DFT results

RuCo3 (C2/m), on the lattice of FeCo3; DFT-LDA; electronic density of states near the Fermi level (within about 0.2 eV) 1.533 states/eV per atom; mean Fermi velocity ⟨v$_F$⟩ 2.709 10⁵ m/s; spin polarization ratio near the Fermi energy -5.77 %; maximum spin magnetic moment on a single atom 0.756 μ_B